Calculated properties

With PBEsol+DMFT, we obtain for LaRh₃In₄ in No. 229 a highest long-lived on-site d-electron moment in the paramagnetic (PM) phase of 0.147 μ_B, a largest instantaneous d-shell magnetic moment of 1.200 μ_B and a mass enhancement m*/m of 1.137. With PBEsol+DMFT, we obtain for the Cd_Mn defect (next to 4 Co and 4 Mn) in Mn₂CoAl in No. 216 (substitution level 1/16) a highest long-lived on-site d-electron moment in the paramagnetic (PM) phase of 3.273 μ_B and a largest instantaneous d-shell magnetic moment of 3.497 μ_B. Calculations on the Hf_Ni defect in infinite-layer LaNiO₂ (substitution level 1/8) with PBEsol+DMFT yield a highest long-lived on-site d-electron moment in the paramagnetic (PM) phase of 0.919 μ_B and a largest instantaneous d-shell magnetic moment of 1.099 μ_B. With PBEsol+DMFT, we obtain for the (100) surface of Sr2MnO3F in P4/nmm (3.8 Å film) (remark: not the ground state) a highest long-lived on-site d-electron moment in the paramagnetic (PM) phase of 3.878 μ_B and a largest instantaneous d-shell magnetic moment of 3.962 μ_B. Calculations on YNb₃Fe₈ in No. 156 with PBEsol+DMFT yield a highest long-lived on-site d-electron moment in the paramagnetic (PM) phase of 1.143 μ_B and a largest instantaneous d-shell magnetic moment of 2.129 μ_B. Calculations on the Ti_Mn defect in MnNiF₆ in No. 148 (substitution level 1/4) with PBEsol+DMFT yield a highest long-lived on-site d-electron moment in the paramagnetic (PM) phase of 2.953 μ_B and a largest instantaneous d-shell magnetic moment of 3.075 μ_B. Calculations on the neutral v_C defect in Sc₂Mn₂CSi₂ in No. 139 (periodic cell with 35 atoms) with PBEsol+DMFT (remark: doubtful: the result may owe much to the strain of another method's geometry) yield a highest long-lived on-site d-electron moment in the paramagnetic (PM) phase of 0.864 μ_B and a largest instantaneous d-shell magnetic moment of 2.126 μ_B. Calculations on Pt substituting for Mn in MnAl in Pm-3m (6.25% Pt) with PBEsol+DMFT yield a highest long-lived on-site d-electron moment in the paramagnetic (PM) phase of 2.748 μ_B and a largest instantaneous d-shell magnetic moment of 3.078 μ_B. Calculations on the Nb_V defect (13-fold site) in V₂P in No. 62 (x_Nb = 12.5%) with PBEsol+DMFT yield a highest long-lived on-site d-electron moment in the paramagnetic (PM) phase of 0.282 μ_B and a largest instantaneous d-shell magnetic moment of 1.883 μ_B. With PBEsol+DMFT, we obtain for a neutral Co vacancy in IrCoNiAl3 in Amm2 (24-atom cell) a highest long-lived on-site d-electron moment in the paramagnetic (PM) phase of 0.285 μ_B and a largest instantaneous d-shell magnetic moment of 1.356 μ_B. With PBEsol+DMFT, we obtain for YMnAlS4 in Imma (remark: not the ground state) a highest long-lived on-site d-electron moment in the paramagnetic (PM) phase of 4.772 μ_B and a largest instantaneous d-shell magnetic moment of 4.796 μ_B. With PBEsol+DMFT, we obtain for the (100) TiVN surface in No. 129 (thickness t = 4.5 Å) a highest long-lived on-site d-electron moment in the paramagnetic (PM) phase of 0.602 μ_B, a largest instantaneous d-shell magnetic moment of 2.064 μ_B and a mass enhancement m*/m of 1.447. With PBEsol+DMFT, we obtain for the As_Au defect in NiAuTe₄ in No. 10 (substitution level 1/4) a highest long-lived on-site d-electron moment in the paramagnetic (PM) phase of 0.108 μ_B and a largest instantaneous d-shell magnetic moment of 1.020 μ_B. With PBEsol+DMFT, we obtain for Ni4ZnO8 in R-3m (remark: not the ground state) a highest long-lived on-site d-electron moment in the paramagnetic (PM) phase of 1.796 μ_B and a largest instantaneous d-shell magnetic moment of 1.859 μ_B. With PBEsol+DMFT, we obtain for CrMn₂Co in No. 225 a highest long-lived on-site d-electron moment in the paramagnetic (PM) phase of 2.953 μ_B and a largest instantaneous d-shell magnetic moment of 3.300 μ_B. With PBEsol+DMFT, we obtain for Hf₅Ni in No. 10 a highest long-lived on-site d-electron moment in the paramagnetic (PM) phase of 0.183 μ_B, a largest instantaneous d-shell magnetic moment of 1.048 μ_B and a mass enhancement m*/m of 1.113. Calculations on CuTi₂Te₄ in No. 141 with PBEsol+DMFT yield a highest long-lived on-site d-electron moment in the paramagnetic (PM) phase of 0.355 μ_B and a largest instantaneous d-shell magnetic moment of 1.585 μ_B. With PBEsol+DMFT, we obtain for the (0001) Ti₂VMo₂ surface in No. 166 (thickness t = 4.5 Å) a highest long-lived on-site d-electron moment in the paramagnetic (PM) phase of 0.248 μ_B, a largest instantaneous d-shell magnetic moment of 1.825 μ_B and a mass enhancement m*/m of 1.215. Calculations on the (110) TiCo₂Ge surface in No. 225 (thickness t = 4.1 Å) with PBEsol+DMFT yield a highest long-lived on-site d-electron moment in the paramagnetic (PM) phase of 0.142 μ_B, a largest instantaneous d-shell magnetic moment of 1.592 μ_B and a mass enhancement m*/m of 1.298. With PBEsol+DMFT, we obtain for a (100)-oriented film of Rh₆CoPt₂ (approximately 11 Å thick, indexed in the ordered unit cell, with Ru on the outermost Rh sites) a highest long-lived on-site d-electron moment in the paramagnetic (PM) phase of 1.053 μ_B, a largest instantaneous d-shell magnetic moment of 1.832 μ_B and a mass enhancement m*/m of 1.640. Calculations on the N_O defect (4-fold site) in clinopyroxene NaMnGe₂O₆ (x_N = 8.33%) with PBEsol+DMFT yield a highest long-lived on-site d-electron moment in the paramagnetic (PM) phase of 3.939 μ_B and a largest instantaneous d-shell magnetic moment of 4.031 μ_B. Calculations on Cd substituting for Ga in Ru3FeGa2 in P4/mmm (1 in 8) with PBEsol+DMFT yield a highest long-lived on-site d-electron moment in the paramagnetic (PM) phase of 2.494 μ_B and a largest instantaneous d-shell magnetic moment of 2.755 μ_B. With PBEsol+DMFT, we obtain for Fe₈Si₇Ge in No. 146 a highest long-lived on-site d-electron moment in the paramagnetic (PM) phase of 0.338 μ_B and a largest instantaneous d-shell magnetic moment of 1.640 μ_B. Calculations on the Ni_Co defect (8-fold site) in Fe₂Co₃ in No. 139 (substitution level 1/15) with PBEsol+DMFT yield a highest long-lived on-site d-electron moment in the paramagnetic (PM) phase of 2.270 μ_B and a largest instantaneous d-shell magnetic moment of 2.594 μ_B.